Within HSE06, V_Rh⁰ in LaRuRhAs2 (space group I-4m2) (25-atom cell, from the pure elements) (remark: doubtful: it includes the strain energy of another functional's geometry) is found to have a formation enthalpy of 1.48 eV.

V_Pd⁰ (site 5 of 5) in TiPd14Sn (space group P4/mmm) (32-atom cell, from the pure elements) was studied in HSE06 (remark: doubtful: it includes the strain energy of another functional's geometry), where its formation enthalpy equals 1.41 eV.

V_B⁰ (next to 3 N) in B5N4P (space group Imm2) (70-atom cell, from the pure elements) was studied in PET-MAD-S 1.6+D3(BJ) (machine-learned potential) (remark: doubtful: the cell isn't fully relaxed), where its formation enthalpy equals 3.60 eV.

V_Se⁰ (site 1 of 3) in PtNb2Se6 (space group C2/m) (27-atom cell, from the pure elements) was studied in r2SCAN (remark: doubtful: it includes the strain energy of another functional's geometry), where its formation enthalpy equals 2.68 eV.

Within PBEsol, V_Si⁰ (next to 3 Hf, 5 Si and 2 Ti) in Hf2Ti2GeSi7 (space group C2) (24-atom cell, from the pure elements) is found to have a formation enthalpy of 2.79 eV.

Within LDA, V_Au⁰ (site 1 of 4) in MgAu8Ga2 (space group P-1) (33-atom cell, from the pure elements) (remark: doubtful: it includes the strain energy of another functional's geometry) is found to have a formation enthalpy of 1.09 eV.

Ga_Sb⁰ (site 6 of 6) in Ga2Al2AsSb3 (space group Cm) (48-atom cell, from the pure elements) was studied in PBEsol (remark: doubtful: it relaxed to a cell whose proportions differ from the given one's by over 8%), where its formation enthalpy equals 1.76 eV.

V_Si⁰ (site 4 of 7) in Sn5Si7 (space group Pmm2) (24-atom cell, Sn-rich) was studied in mBEEF (remark: doubtful: it includes the strain energy of another functional's geometry), where its formation enthalpy equals 2.91 eV.

A neutral Si vacancy (next to 2 Si and 2 Te) in a sheet of Si2Te (24-atom cell, Si-rich) was studied in WC (remark: doubtful: it includes the strain energy of another functional's geometry), where its formation enthalpy equals 0.79 eV.

V_Si⁰ in Ru2GeSi (space group Fm-3m) (32-atom cell, from the pure elements) was studied in r2SCAN, where its formation enthalpy equals 1.13 eV.

Within PBEsol, V_Se⁰ in Y8SbTe4Se3 (space group R-3m) (32-atom cell, from the pure elements) is found to have a formation enthalpy of 4.43 eV.

V_Se⁰ (site 2 of 2) in Cd2SSe (space group Pmm2) (24-atom cell, from the pure elements) was studied in HSE06 (remark: doubtful: it includes the strain energy of another functional's geometry), where its formation enthalpy equals 3.00 eV.

A neutral vanadium interstitial in Ta2VO6 (space group P-31m) (27-atom cell, from the pure elements) was studied in TM (remark: doubtful: the cell isn't fully relaxed), where its formation enthalpy equals 0.70 eV.

Within PET-OMat-S (machine-learned potential), a neutral Fe interstitial in LaFeSi3 (space group I4mm) (25-atom cell, from the pure elements) is found to have a formation enthalpy of 0.62 eV.

Within HSE06, Ni_S⁰ in Ta3NiS6 (space group P6_322) (40-atom cell, from the pure elements) (remark: doubtful: it includes the strain energy of another functional's geometry) is found to have a formation enthalpy of 3.04 eV.

V_Sr⁰ (site 2 of 2) in Sr2CuSi (space group R3m) (28-atom cell, from the pure elements) was studied in optB88-vdW (remark: doubtful: it includes the strain energy of another functional's geometry), where its formation enthalpy equals 2.53 eV.

V_Al⁰ (site 2 of 2) in TiAl2 (space group P6_3/mmc) (36-atom cell, Ti-rich) was studied in MACE-MPA-0 (machine-learned potential), where its formation enthalpy equals 0.41 eV.

Within optB88-vdW, V_Ir⁰ (next to 6 Al and 5 Cu) in Ir2Cu3Al3 (space group P3m1) (32-atom cell, from the pure elements) (remark: doubtful: it includes the strain energy of another functional's geometry) is found to have a formation enthalpy of 1.79 eV.

Within MACE-MPA-0 (machine-learned potential), V_O⁰ (site 2 of 2) in LiRuO3 (space group C2/m) (30-atom cell, from the pure elements) is found to have a formation enthalpy of 1.72 eV.

Within MACE-MPA-0 (machine-learned potential), V_N⁰ (site 3 of 6) in TaW3Mo2N6 (space group P3m1) (48-atom cell, from the pure elements) is found to have a formation enthalpy of 1.09 eV.

Within r2SCAN, V_Hg⁰ in Rb2PdHg2Cl8 (space group C2/m) (26-atom cell, from the pure elements) is found to have a formation enthalpy of 1.73 eV.

A neutral Al-on-Ni antisite (next to 8 Al, 1 Ni and 5 Rh) in RhNiAl2 (space group P4/mmm) (24-atom cell, from the pure elements) was studied in MACE-MPA-0 (machine-learned potential), where its formation enthalpy equals 1.54 eV.

Within HSE06, a neutral Li interstitial in SnSi2N4 (space group Cc) (28-atom cell, from the pure elements) (remark: doubtful: it includes the strain energy of another functional's geometry) is found to have a formation enthalpy of 1.79 eV.

A neutral Ba vacancy in BaMg4GeSi2 (space group P4/mmm) (32-atom cell, from the pure elements) was studied in r²SCAN+D3(BJ)-ATM, where its formation enthalpy equals 3.41 eV.